Simulation summary

SevenNet-l3i5 (machine-learned potential) predicts that ScHfTi$_{2}$N$_{4}$ [P2/m] has a Hill-averaged shear modulus G$_{H}$ of 133.5 GPa, a Young's modulus (Voigt–Reuss–Hill average) of 341.6 GPa, a Voigt-Reuss-Hill Poisson ratio ν$_{VRH}$ of 0.279, a longitudinal sound velocity v$_{l}$ (polycrystalline) of 7.704 km/s, a polycrystalline transverse sound velocity of 4.263 km/s and a θ$_{D}$ from the mean sound velocity of 643.6 K. PET-MAD-S 1.6 (machine-learned potential) predicts that Lu2TeS [R3m] has a Hill-averaged shear modulus G$_{H}$ of 50.92 GPa, a Young's modulus (Voigt–Reuss–Hill average) of 126.9 GPa, a C11 of 135.1 GPa, a C12 of 41.91 GPa, a C13 of 62.70 GPa and a C33 of 149.6 GPa. PET-OMat-S (machine-learned potential) gives CdMgSSe [Cm] a Hill-averaged shear modulus G$_{H}$ of 16.47 GPa, a Young's modulus (Voigt–Reuss–Hill average) of 44.39 GPa, a Voigt-Reuss-Hill Poisson ratio ν$_{VRH}$ of 0.347, a longitudinal sound velocity v$_{l}$ (polycrystalline) of 4.252 km/s, a polycrystalline transverse sound velocity of 2.056 km/s and a θ$_{D}$ from the mean sound velocity of 231.1 K. PBEsol predicts that Ti2PtIrCu2Al2 [P-4m2] has a Hill-averaged shear modulus G$_{H}$ of 47.35 GPa, a Young's modulus (Voigt–Reuss–Hill average) of 131.0 GPa, a C11 of 293.2 GPa, a C12 of 92.48 GPa, a C13 of 176.6 GPa and a C33 of 209.3 GPa. PET-OMAD-S (machine-learned potential) predicts that Rb$_{2}$ZnGeTe$_{4}$ [I$\bar{4}$2m] has a Hill-averaged shear modulus G$_{H}$ of 11.25 GPa, a Young's modulus (Voigt–Reuss–Hill average) of 28.32 GPa, a C11 of 33.28 GPa, a C12 of 12.15 GPa, a C13 of 9.03 GPa and a C33 of 51.26 GPa. PET-OMat-S (machine-learned potential) gives BaAuCdGe2 [I-4m2] a Hill-averaged shear modulus G$_{H}$ of 26.66 GPa, a Young's modulus (Voigt–Reuss–Hill average) of 68.69 GPa, a C11 of 91.65 GPa, a C12 of 30.48 GPa, a C13 of 37.76 GPa and a C33 of 91.52 GPa. r²SCAN+D3(BJ) gives Zr2TaSe4Te2 [C2/m] a Hill-averaged shear modulus G$_{H}$ of 21.55 GPa, a Young's modulus (Voigt–Reuss–Hill average) of 52.16 GPa and a Voigt-Reuss-Hill Poisson ratio ν$_{VRH}$ of 0.210. PET-OMAD-S (machine-learned potential) predicts that AgAu$_{2}$In [P4/mmm] (remark: doubtful: it relaxed to a cell whose proportions differ from the given one's by over 8%) has a Hill-averaged shear modulus G$_{H}$ of 16.03 GPa, a Young's modulus (Voigt–Reuss–Hill average) of 45.94 GPa, a C11 of 131.0 GPa, a C12 of 97.68 GPa, a C13 of 109.1 GPa and a C33 of 132.3 GPa. Stillinger-Weber (force field) predicts that Cd$_{3}$ZnS$_{2}$Te$_{2}$ [Pmm2] has a Hill-averaged shear modulus G$_{H}$ of 26.57 GPa, a Young's modulus (Voigt–Reuss–Hill average) of 68.61 GPa, a Voigt-Reuss-Hill Poisson ratio ν$_{VRH}$ of 0.291, a longitudinal sound velocity v$_{l}$ (polycrystalline) of 4.085 km/s, a polycrystalline transverse sound velocity of 2.217 km/s and a θ$_{D}$ from the mean sound velocity of 243.3 K. r2SCAN predicts that KSbO$_{2}$ [C2/c] has a Hill-averaged shear modulus G$_{H}$ of 18.81 GPa, a Young's modulus (Voigt–Reuss–Hill average) of 47.10 GPa, a Voigt-Reuss-Hill Poisson ratio ν$_{VRH}$ of 0.252, a longitudinal sound velocity v$_{l}$ (polycrystalline) of 3.650 km/s and a polycrystalline transverse sound velocity of 2.101 km/s. PET-OMAD-S (machine-learned potential) predicts that TiCuGaAl [Pmmm] has a Hill-averaged shear modulus G$_{H}$ of 63.06 GPa, a Young's modulus (Voigt–Reuss–Hill average) of 159.7 GPa, a Voigt-Reuss-Hill Poisson ratio ν$_{VRH}$ of 0.266, a longitudinal sound velocity v$_{l}$ (polycrystalline) of 5.689 km/s, a polycrystalline transverse sound velocity of 3.213 km/s and a θ$_{D}$ from the mean sound velocity of 439.9 K. PET-OMat-S (machine-learned potential) gives HgBe$_{3}$S$_{2}$Se$_{2}$ [Pmm2] a Hill-averaged shear modulus G$_{H}$ of 39.61 GPa, a Young's modulus (Voigt–Reuss–Hill average) of 100.1 GPa, a Voigt-Reuss-Hill Poisson ratio ν$_{VRH}$ of 0.264, a longitudinal sound velocity v$_{l}$ (polycrystalline) of 4.955 km/s, a polycrystalline transverse sound velocity of 2.805 km/s and a θ$_{D}$ from the mean sound velocity of 350.9 K. PBEsol gives CdSnAsSb [I212121] a Hill-averaged shear modulus G$_{H}$ of 20.15 GPa, a Young's modulus (Voigt–Reuss–Hill average) of 53.00 GPa, a Voigt-Reuss-Hill Poisson ratio ν$_{VRH}$ of 0.315, a longitudinal sound velocity v$_{l}$ (polycrystalline) of 3.609 km/s, a polycrystalline transverse sound velocity of 1.875 km/s and a θ$_{D}$ from the mean sound velocity of 198.9 K. SevenNet-l3i5 (machine-learned potential) gives Cs2KPdCl5F [Cm] a Hill-averaged shear modulus G$_{H}$ of 6.60 GPa, a Young's modulus (Voigt–Reuss–Hill average) of 17.50 GPa, a Voigt-Reuss-Hill Poisson ratio ν$_{VRH}$ of 0.326, a longitudinal sound velocity v$_{l}$ (polycrystalline) of 2.772 km/s, a polycrystalline transverse sound velocity of 1.408 km/s and a θ$_{D}$ from the mean sound velocity of 150.7 K. MACE-MPA-0 (machine-learned potential) gives Pd$_{4}$PtAg$_{4}$ [I4/mmm] a Hill-averaged shear modulus G$_{H}$ of 42.71 GPa, a Young's modulus (Voigt–Reuss–Hill average) of 114.7 GPa, a C11 of 188.7 GPa, a C12 of 67.38 GPa, a C13 of 106.4 GPa and a C33 of 152.5 GPa. LDA predicts that KHCl$_{2}$ [R$\bar{3}$m] has a Hill-averaged shear modulus G$_{H}$ of 1.56 GPa, a Young's modulus (Voigt–Reuss–Hill average) of 4.55 GPa, a C11 of 17.30 GPa, a C12 of 13.67 GPa and a C13 of 15.74 GPa.